First-principles data

When Ta<sub>5</sub>N<sub>3</sub> in P-3c1 is calculated with DFT (r2SCAN), the atomic volume is 12.7 Å3/atom.

We ran hybrid DFT (HSE06) on CsVSe<sub>2</sub> in I-42d and found that its calculated E<sub>g</sub> is 1.11 eV.

We ran DFT (r2SCAN) on rock-salt chromium(III) nitride in Fm-3m and found that its modulus of rigidity is 193 GPa and its Young's modulus E is 467 GPa. In experiments on it, the Young's modulus is 400 GPa (B1-NaCl).

We ran DFT (r2SCAN) on ordered Sn<sub>0.8</sub>Si<sub>0.2</sub> in P3 and found that its ρ is 5.24 g/cm^3, its formation energy with respect to competing phases is 71 meV/atom, its atomization energy per atom is 3.47 eV/atom and its N(E<sub>F</sub>) is 0.05 per eV per atom.

When Cs<sub>2</sub>ZnSn in I4<sub>1</sub>/amd is calculated with DFT (r2SCAN), the heat of formation is -0.24 eV/atom.

When ordered HgTe<sub>0.75</sub>S<sub>0.25</sub> in P-43m is calculated with r2SCAN+rVV10, the calculated E<sub>g</sub> is 0.00 eV.

We ran r2SCAN+rVV10 on Ba<sub>2</sub>As in P2<sub>1</sub>/c and found that its ρ is 4.54 g/cm^3 and its atomization energy per atom is 3.62 eV/atom.

When MoCrC in Pna21 is calculated with DFT (r2SCAN), the calculated E<sub>g</sub> is 0.00 eV.